DFT results

Hf<sub>4</sub>ZnP [I422, No. 97]; SevenNet-0 (machine-learned potential); B<sub>0</sub> 142 GPa
La<sub>4</sub>O [Pm-3m, No. 221]; HSE06; B<sub>0</sub> 46 GPa
Sr<sub>2</sub>SeH<sub>2</sub> [I4/mmm, No. 139]; PET-MAD-S 1.6+D3(BJ) (machine-learned potential); B<sub>0</sub> 43 GPa
TiZrPtS<sub>6</sub> [P3m1, No. 156]; r2SCAN+D3(BJ); B<sub>0</sub> 44 GPa
Ag<sub>2</sub>AlBTeSe<sub>3</sub> [P1, No. 1]; PBEsol; B<sub>0</sub> 53 GPa
Hf<sub>3</sub>CO<sub>2</sub> [Immm, No. 71]; MACE-MPA-0 (machine-learned potential) (remark: doubtful: the cell is unstable against strain in DFT); B<sub>0</sub> 202 GPa
ScTi5Ru2Al4 [I4mm]; SevenNet-0 (machine-learned potential); B<sub>0</sub> 109 GPa
AuGaTe<sub>2</sub> [I-42d, No. 122]; SOGGA; B<sub>0</sub> 57 GPa
SrAlLaIn [P4mm, No. 99]; PET-MAD-S 1.6 (machine-learned potential); B<sub>0</sub> 39 GPa
Ba<sub>2</sub>AgO<sub>2</sub>F [R-3m, No. 166]; r²SCAN; B<sub>0</sub> 51 GPa
IrPtAg<sub>2</sub>Cu<sub>6</sub> [Pm, No. 6]; PBEsol; B<sub>0</sub> 182 GPa
Zn<sub>2</sub>Sn<sub>2</sub>P<sub>3</sub>As [C2, No. 5]; r²SCAN; B<sub>0</sub> 71 GPa
Cd<sub>2</sub>Zn<sub>5</sub>STe<sub>6</sub> [R3m, No. 160]; PET-OMat-S (machine-learned potential); B<sub>0</sub> 40 GPa
Mo<sub>3</sub>Pb [Pm-3n, No. 223]; PET-OMAD-S (machine-learned potential); B<sub>0</sub> 217 GPa
Mg2ScSn [P4/mmm]; BEEF-vdW; B<sub>0</sub> 55 GPa
Y2ScInO [P4/mmm]; PBEsol; B<sub>0</sub> 94 GPa
Cs<sub>2</sub>NaSbSe<sub>4</sub> [I-42m, No. 121]; MACE-MPA-0+D3(BJ) (machine-learned potential); B<sub>0</sub> 18 GPa
InBNAs [R3m, No. 160]; PBEsol; B<sub>0</sub> 121 GPa
MoNi<sub>2</sub>Si<sub>2</sub> [P4/mbm, No. 127]; PET-OMat-S (machine-learned potential); B<sub>0</sub> 205 GPa
Ta<sub>2</sub>Ru [I4/mmm, No. 139]; PET-OMAD-S (machine-learned potential); B<sub>0</sub> 230 GPa
ZrVPb [I4/mmm, No. 139]; HSE06; B<sub>0</sub> 130 GPa
NbWTiO<sub>9</sub> [P3m1, No. 156]; PET-OMat-S (machine-learned potential); B<sub>0</sub> 149 GPa
Ba<sub>2</sub>SrMg [F-43m, No. 216]; PBEsol; B<sub>0</sub> 12 GPa
Sr2PtI [P21/m]; PET-MAD-S 1.6 (machine-learned potential); B<sub>0</sub> 32 GPa